Calculated properties

| Compound | Space group | System | Functional | Result |
|---|---|---|---|---|
| LuGaF6 | R-3 | - | r2SCAN meta-GGA | K_0 14 GPa; shear elastic modulus 27 GPa; Young's modulus 49 GPa |
| Zr6N | R-3 | - | PBEsol, Reuss's bound at 300 K | PBEsol Reuss bulk modulus K_R at 300 K 113.1 GPa |
| B3AsSe3S3 | Pa-3 | gap: HSE06, wavelength: 589, thickness: 500 | an independent-particle absorption spectrum (r2SCAN, shifted to HSE06's gap) | calculated offset of the absorption edge above E_g 0.26 eV; refractive index n (λ = 589 nm) 2.27; optical anisotropy Δn (589 nm) 0.000 |
| Li2CeIBr5 | Cm | - | r2SCAN+rVV10 | magnetization M 0.0 μ_B/atom |